{"formula": "NaY(PO4)F", "sg": "C2/m, monoclinic", "xc": "DD-RSH-CAM with spin-orbit coupling", "calculated bandgap [eV]": 9.97}
{"formula": "Ta2Rh5Ge", "sg": "Pbam, orthorhombic", "xc": "revTPSS", "heat of formation [eV per atom]": -0.62}
{"formula": "Zr2TiN(100) surface", "sg": "Immm, orthorhombic", "xc": "r²SCAN", "remark": "on (100), O next to Ti, H to N", "adsorption energy ΔE_ads of H2O dissociated into neighboring fragments, calculated with r2SCAN [eV]": -1.87}
{"formula": "TiIr4", "sg": "C2/m", "case": "no spin", "xc": "r²SCAN", "crystal density [g/cc]": 18.85, "cohesion energy [eV per atom]": 7.11, "total density of states (TDOS) at E_F [per eV per atom]": 0.817}
{"formula": "InWO4", "sg": "P2/c, monoclinic", "xc": "r²SCAN", "bulk modulus [GPa]": 137}
{"formula": "Pd3Se2", "sg": "R32, rhombohedral", "xc": "r²SCAN", "cell volume per atom [Å^3/atom]": 19.0}
{"formula": "SrTeO4", "sg": "Pbcn, orthorhombic", "case": "neutral oxygen vacancy (VO), O-rich growth conditions", "xc": "r²SCAN", "ΔE_f [eV]": 2.21}
{"formula": "Sr3Ga3TaSi2O14", "sg": "P321, trigonal", "xc": "r²SCAN", "clamped-ion permittivity ε_∞ computed with the r2SCAN functional": 3.23}
{"formula": "TaS5", "sg": "P21/m, monoclinic", "xc": "r2SCAN+rVV10", "total magnetic moment per atom [μ_B/atom]": 0.00}
{"formula": "LiMg14AlO16", "sg": "Pmmm, orthorhombic", "xc": "r²SCAN", "bulk modulus [GPa]": 166}
{"formula": "beta-Mg2P2O7", "sg": "C2/m", "xc": "r²SCAN", "crystal density [g/cc]": 3.17, "energy relative to competing phases [meV/atom]": -18, "cohesion energy [eV per atom]": 5.49, "observed": "Mg2P2O7 (monoclinic, P21/c): density = 3.058 g/cm³"}
{"formula": "Sr3Ge2O7", "sg": "I4/mmm", "xc": "HSE06 (on a learned potential's structures, which DFT didn't relax again where its forces were small, with any size correction from that potential's own relaxations, and in HSE06's lattice)", "E_m (Cu_i, lowest-barrier path, HSE06) [eV]": 0.347}
{"formula": "CuGa2AsS2", "sg": "I-4m2, tetragonal", "xc": "HSE06", "calculated E_g (direct) [eV]": 1.16}
{"formula": "Mg16Ti7GeO32(22-1) surface", "sg": "C2, monoclinic", "xc": "r²SCAN", "surface energy γ [J/m2]": 1.24}
{"formula": "Ba3VAs3O", "sg": "Pnma, orthorhombic", "xc": "r2SCAN+rVV10", "crystal density [g/cc]": 4.86, "cohesion energy [eV per atom]": 4.60}
{"formula": "LaTi7O16", "sg": "Immm, orthorhombic", "xc": "r2SCANh", "highest magnetic moment on any atom [μB]": 0.42, "magnetisation μ_0M [T]": 0.00, "min(E_non-FM) − E_FM [meV per magnetic atom]": -40}
{"formula": "Cs6K3AlSb4", "sg": "P63/mmc, hexagonal", "xc": "HSE06", "calculated E_g (direct) [eV]": 1.42}
{"formula": "Sb2Te2S", "sg": "Pnma", "case": "(100) surface", "xc": "r2SCAN+rVV10", "semi-local DFT electron affinity (EA) [eV]": 4.32, "E_vac − E_VBM (semilocal DFT) [eV]": 4.76}
{"formula": "LaAsSe4", "sg": "P-1, triclinic", "xc": "rev-vdW-DF2", "cell volume per atom [Å^3/atom]": 28.4}
{"formula": "BaAl2Ti2O8", "sg": "P-3, trigonal", "xc": "r²SCAN", "heat of formation [eV per atom]": -3.30}
{"formula": "FeCo4Al3(310) surface", "sg": "Im-3m, cubic", "xc": "r²SCAN", "surface energy γ [J/m2]": 2.59}
{"formula": "V4SiC2", "sg": "Cmcm, orthorhombic", "case": "compare: mixture", "xc": "PBEsol against the same mixture relaxed again", "formation energy with respect to competing phases (PBEsol) [meV/atom]": 54}
{"formula": "LiPuGa4", "sg": "P-6m2, hexagonal", "xc": "r2SCAN+rVV10", "calculated bandgap [eV]": 0.00}
{"formula": "Ag8Al7WO16", "sg": "P-3m1, trigonal", "xc": "r2SCANh", "cell volume per atom [Å^3/atom]": 11.3}